compound	symmetry	case	theory	remark	step dipole per period along the edge (positive values lower the work function) [D]
nickel	Fm-3m	close-packed B-type step (triangular microfacet) on the (111) surface, no reconstruction, monolayer-high, from the (221) vicinal surface with 7.1 Å wide terraces	PBEsol	such dipoles came out smaller than the few measured ones	0.164